DFT results

With r²SCAN, we obtain for MoCrPAs3 [Cm, monoclinic] (at the lattice parameters of WMoPAs3) a mean distance to the nearest neighbour of 2.490 Å and a mean distance from the Cr site to its 8 nearest neighbours of 2.586 Å.
With GGA-PBEsol, we obtain for Mn3Si [P6_3/mmc, hexagonal] (at the lattice parameters of Mn3Ge) a mean distance to the nearest neighbour of 2.505 Å and a mean distance from the Si site to its 12 nearest neighbours of 2.542 Å.
With r²SCAN, we obtain for Ta2MgO6 [C2/m, monoclinic] (at the lattice parameters of MgV2O6) a mean distance to the nearest neighbour of 1.842 Å and a mean distance from the Ta site to its 5 nearest neighbours of 1.934 Å.
With HSE, we obtain for Al2ZnO4 spinel [Fd-3m, cubic] (+1.5% [001]/[110] shear strain) a mean distance to the nearest neighbour of 1.916 Å, a shortest distance from Zn to its first shell of neighbours of 1.948 Å and a longest distance from Zn to its first shell of neighbours of 1.959 Å.
With HSE06+D3, we obtain for C5H4N2O2 [P21/m] (-3% uniaxial strain along [010], other dimensions held) a mean distance to the nearest neighbour of 1.153 Å, a shortest distance from N to its first shell of neighbours of 1.322 Å and a longest distance from N to its first shell of neighbours of 1.332 Å.
With HSE, we obtain for Li4HF3 [Pm-3m, cubic] (uniaxial ε_[111] = +1.5%, ε_⊥ = 0) a mean distance to the nearest neighbour of 2.016 Å, a shortest distance from Li to its first shell of neighbours of 2.016 Å and a longest distance from Li to its first shell of neighbours of 2.016 Å.
With GGA-PBEsol, we obtain for IrRu5 [Cmmm, orthorhombic] (at the lattice parameters of Fe5Ir) a mean distance to the nearest neighbour of 2.470 Å and a mean distance from the Ru site to its 8 nearest neighbours of 2.480 Å.
With HSE, we obtain for Ba5Sb2OTe [P4/mmm, tetragonal] (at the lattice parameters of Ba5Sb2OSe) a mean distance to the nearest neighbour of 3.099 Å and a mean distance from the Te site to its 2 nearest neighbours of 3.280 Å.
Calculations on Cu3Ni6Ru4Co2 [C2/m, monoclinic] (uniaxial ε_[010] = -2.25%, ε_⊥ = 0) with GGA-PBEsol yield a mean distance to the nearest neighbour of 2.472 Å, a shortest distance from Co to its first shell of neighbours of 2.477 Å and a longest distance from Co to its first shell of neighbours of 2.551 Å.
With HSE06+D3, we obtain for Ga6TeSe2S3 [P3m1] (+1.5% uniaxial strain along [1-100], other dimensions held) a mean distance to the nearest neighbour of 2.423 Å, a shortest distance from Te to its first shell of neighbours of 2.580 Å and a longest distance from Te to its first shell of neighbours of 2.584 Å.
With HSE, we obtain for MgBaPH [P4/nmm, tetragonal] (at the lattice parameters of BaMgAsH) a mean distance to the nearest neighbour of 2.656 Å and a mean distance from the P site to its 4 nearest neighbours of 2.624 Å.
Calculations on Pt5TiP [P4/mmm, tetragonal] ((001)-plane biaxial strain: +3%, cell clamped out of plane) with r²SCAN yield a mean distance to the nearest neighbour of 2.598 Å, a shortest distance from Ti to its first shell of neighbours of 2.821 Å and a longest distance from Ti to its first shell of neighbours of 2.867 Å.
With r²SCAN, we obtain for W2N [P-31m, trigonal] (at the lattice parameters of Cr2N) a mean distance to the nearest neighbour of 1.908 Å and a mean distance from the W site to its 3 nearest neighbours of 1.927 Å.
With r²SCAN, we obtain for Zr2SrBaAs4O16 [C2/m, monoclinic] (+2.4% [010]/[001] shear strain) a mean distance to the nearest neighbour of 1.800 Å, a shortest distance from Sr to its first shell of neighbours of 2.648 Å and a longest distance from Sr to its first shell of neighbours of 2.678 Å.
With HSE, we obtain for Pb9Sb8S21 [C2/c, monoclinic] (+1.12% [100]/[010] shear strain) a mean distance to the nearest neighbour of 2.536 Å, a shortest distance from S to its first shell of neighbours of 2.393 Å and a longest distance from S to its first shell of neighbours of 3.294 Å.
With r²SCAN, we obtain for AlYGeO5 [Pbam, orthorhombic] (+3.38% [100]/[001] shear strain) a mean distance to the nearest neighbour of 1.886 Å, a shortest distance from Ge to its first shell of neighbours of 1.758 Å and a longest distance from Ge to its first shell of neighbours of 1.916 Å.
With r²SCAN, we obtain for AgTaNbSb3 [I212121] (on the lattice of CuTaNbSb3) a mean distance to the nearest neighbour of 2.782 Å and a mean distance from the Ag site to its 8 nearest neighbours of 2.787 Å.
With rVV10, we obtain for C4H3IN2 [P2_1/c, monoclinic] (at the lattice parameters of C4H3BrN2) a mean distance to the nearest neighbour of 1.274 Å and a mean distance from the I site to its first shell of neighbours of 2.106 Å.
With r²SCAN, we obtain for VTiN2 [R-3m, rhombohedral] ((0001)-plane biaxial strain: -2.25%, cell clamped out of plane) a mean distance to the nearest neighbour of 2.045 Å, a shortest distance from N to its first shell of neighbours of 2.027 Å and a longest distance from N to its first shell of neighbours of 2.084 Å.
With HSE, we obtain for SrFe2O4 [Imma] (remark: doubtful: two programs disagree under PBEsol) a mean distance to the nearest neighbour of 1.989 Å and a lattice constant c of 8.884 Å.
With GGA-PBEsol, we obtain for Ni5Ca [P6/mmm, hexagonal] (at the lattice parameters of GdNi5) a mean distance to the nearest neighbour of 2.462 Å and a mean distance from the Ca site to its 18 nearest neighbours of 2.997 Å.
Calculations on BeNaAs [P6_3/mmc, hexagonal] ((10-10)-plane biaxial strain: +2%, cell clamped out of plane) with r²SCAN yield a mean distance to the nearest neighbour of 2.523 Å, a shortest distance from As to its first shell of neighbours of 2.209 Å and a longest distance from As to its first shell of neighbours of 2.231 Å.
With HSE, we obtain for HfAc2N2S2 [I4/mmm, tetragonal] (uniaxial ε_[001] = +3%, ε_⊥ = 0) a mean distance to the nearest neighbour of 2.488 Å, a shortest distance from S to its first shell of neighbours of 2.662 Å and a longest distance from S to its first shell of neighbours of 2.662 Å.
With HSE, we obtain for Ge2N2O [Cmc2_1, orthorhombic] (+3.38% [100]/[010] shear strain) a mean distance to the nearest neighbour of 1.778 Å, a shortest distance from N to its first shell of neighbours of 1.816 Å and a longest distance from N to its first shell of neighbours of 1.832 Å.
Calculations on Cs2CuAuCl2Br4 [I4/mmm] (-3% uniaxial strain along [100], other dimensions held) with HSE yield a mean distance to the nearest neighbour of 2.635 Å, a shortest distance from Br to its first shell of neighbours of 2.456 Å and a longest distance from Br to its first shell of neighbours of 2.935 Å.
Calculations on AlTi2C MAX phase (uniaxial ε_[0001] = +2%, ε_⊥ = 0) with r²SCAN yield a mean distance to the nearest neighbour of 2.314 Å, a shortest distance from Al to its first shell of neighbours of 2.933 Å and a longest distance from Al to its first shell of neighbours of 3.055 Å.
Calculations on TiBr2I2 [Cmmm, orthorhombic] (+1.8% [001]/[100] shear strain) with HSE06+D3 yield a mean distance to the nearest neighbour of 2.553 Å, a shortest distance from Ti to its first shell of neighbours of 2.394 Å and a longest distance from Ti to its first shell of neighbours of 2.394 Å.
With r²SCAN, we obtain for Cr3Ti5 [P4/mmm, tetragonal] (at the lattice parameters of V5Cr3) a mean distance to the nearest neighbour of 2.454 Å and a mean distance from the Ti site to its first shell of neighbours of 2.693 Å.
With r²SCAN, we obtain for Ga4Al3PAs6 [R3m] (on the lattice of In4Al3PAs6) a mean distance to the nearest neighbour of 2.540 Å and a mean distance from the Ga site to its 4 nearest neighbours of 2.555 Å.
With GGA-PBEsol, we obtain for AlZn7Ca2 [P-4m2, tetragonal] (at the lattice parameters of Sr2Zn7Al) a mean distance to the nearest neighbour of 2.679 Å and a mean distance from the Ca site to its 16 nearest neighbours of 3.349 Å.
Calculations on β-TeO3 (+2.25% [1-100]/[11-20] shear strain) with HSE yield a mean distance to the nearest neighbour of 1.902 Å, a shortest distance from O to its first shell of neighbours of 1.896 Å and a longest distance from O to its first shell of neighbours of 1.914 Å.
Calculations on Bi2Ti3Sb [Cmcm, orthorhombic] (at the lattice parameters of Hf3Bi2Sb) with r²SCAN yield a mean distance to the nearest neighbour of 2.872 Å and a mean distance from the Ti site to its 9 nearest neighbours of 3.123 Å.